PBEsol on HSE06 geometries run on β-trisilicon tetranitride (P63/m), Ge substitutional on Si next to an O substitutional on N, charge 0, spin 1/2, on the N site with 3 Si at a mean 1.73 Å, about Cs symmetry, nucleus: Si with 4 N at 1.71 to 1.76 Å, 2.78 Å from the atom with the most spin, mean of 2 alike (remark: this charge is never the stable one) finished: spin density integrated over the atom's Voronoi cell = 0.004 electrons
optB88-vdW//rev-vdW-DF2 run on reaction Al(EtCp)Cl2* → Al(EtCp)Cl* + Cl* on Al/Ni-terminated NiAl(110) (remark: the same calculation in rev-vdW-DF2 missed its lab check; the top lies below the separated reactants or products) finished: reaction barrier measured from the adsorbed reactant = 0.25 eV, transition-state energy referenced to the vapor-phase reactant = -1.61 eV
scalar-relativistic r²SCAN run on isolated system of one neutral scandium atom and one neutral lutetium atom, lowest-energy spin-unrestricted solution found finished: N_α − N_β at R = 2.2 Å = 4, N_α − N_β at R = 2.4 Å = 4
binary-encounter-Bethe (BEB) theory on Hartree-Fock orbitals with an ωB97M-V threshold run on gaseous SnH3Br, name: bromotrihydridotin (remark: not checked against measurements) finished: peak electron-impact total ionization cross section (TICS) = 9.46 Å², electron ionization (EI) cross-section peak energy = 58 eV
hybrid DFT (HSE06) run on argutite (germanium oxide), Co substitutional on Ge, most favourable atomic arrangement for each defect charge (remark: the supercell may bias an open shell's anisotropy; not checked against measurements) finished: minimum principal component of the elastic dipole tensor, charge state -2, Fermi level at the valence band maximum (positive for expansion) = 7.1 eV, elastic dipole tensor, middle principal component, q = -2, E_F at VBM, positive if the defect expands the lattice = 14.4 eV, maximum eigenvalue of the elastic dipole tensor P_ij for q = -2 and E_F = E_VBM (positive = expansive) = 15.1 eV
DFT-PBEsol run on L21 InAu2Sc, r²SCAN geometry finished: ballistic conductance per unit area across the (001) plane = 0.654 ×10¹⁵ S/m², ballistic conductance per unit area across the (110) plane = 0.661 ×10¹⁵ S/m², ballistic conductance per unit area across the (111) plane = 0.705 ×10¹⁵ S/m²
LAK on r²SCAN geometries run on amorphous InGaZnO4 of low density (5.24 g/cm³), O atom (bonded to 1 In, 1 Ga and 1 Zn; 3.88 Å from the defect) at an O vacancy (charge +2; the missing O was bonded to 1 In and 2 Ga; nearest metals Ga at 1.9 Å, Ga at 2.2 Å, In at 2.7 Å, Ga at 3.2 Å and Zn at 3.5 Å) (remark: such values missed their lab check; a learned potential made the glass) finished: C_Q (e²qQ/h) of ¹⁷O = 4.55 MHz
CCSD(T)//PBE0-D3(BJ) run on gas-phase reaction Al(OEt)3 → AlH(OEt)2 + MeCHO (remark: not checked against measurements) finished: molar enthalpy of reaction, Δ_rH_m, at 298 K = 187.5 kJ/mol